Formula, Case, Method, Remark, Result
Cl_Ni substitution at the CSL Σ9 (221)[1-10] symmetric tilt boundary in NiAl (CsCl structure), "substitutional at the most open Ni site, one solute per 0.74 nm²", r2SCAN, not checked against measurements, "bulk-to-segregation-site energy difference for the solute, substitutional in bulk NiAl as reference (negative = exothermic segregation) -1.14 eV"
reaction Ir(MeCp)(chd)* → Ir(cyclo[C(CH2)CHCHCHCH])(chd)* + H* on Ir(211), "chd: 1,3-cyclohexadiene", harmonic transition-state theory on optB88-vdW//rev-vdW-DF2, the same calculation in rev-vdW-DF2 missed its lab check on barriers, decadic logarithm of the forward rate coefficient in s⁻¹ at 200 °C -1.9; decadic logarithm of the forward rate coefficient in s⁻¹ at 300 °C 0.8; decadic logarithm of the forward rate coefficient in s⁻¹ at 400 °C 2.6; log10 of the fraction of gas-phase collisions with the surface that lead to reaction at 300 °C 0.0
reaction MoO₂ClBr(g) + e⁻ → MoOClBr(g) + O⁻(g), -, CCSD(T)//ωB97X-D3(BJ), not checked against measurements; some of this molecule's thresholds have a large triples correction, minimum energy thermochemically required for the reaction at 0 K 4.76 eV
gaseous HfHCl, name: chlorohydridohafnium, B2GP-PLYP-D3(BJ)//ωB97X-D3(BJ), -, S–T gap E_triplet − E_singlet (without ZPVE) 0.27 eV